Simulation summary

[PET-OMat-S (machine-learned potential)] Al2Ga2SiO8 (space group C2/m), +0.8% uniaxial strain along [100]: volume = 10 Å³/atom
[revPBE] B3 In3 Sc1 (space group R3m, #160), under biaxial strain of +4.5% in the (0001) plane: calculated band gap = 0.0 eV
[PBE] In1 N4 Sb2 Y1 (space group Pmm2, #25): density of states within about 0.2 eV of the Fermi level = 0.160 states/eV per atom
[PBEsol] La1 O6 Pb2 Ta1 (space group C2/m, #12): mean electron effective mass = 0.36 m_e